Calculated properties

## ScLuSi2O7 (No. 5), Cl-on-O substitution (site 4 of 4), on 1 of 21 sublattice sites
PBEsol0 results
computed widest gap near the Fermi level: 5.501 eV
computed gap between filled and empty levels: 1.342 eV
net spin moment of the cell: 1 μB
largest spin moment on one atom: 0.512 μB

## Si4Ge3C (P-43m)
DFT-r2SCAN results
density of states within about 0.4 eV of the Fermi level: 0.054 states/eV per atom
energy of mixing from SiC and SiGe in the F-43m structure: 284.9 meV/atom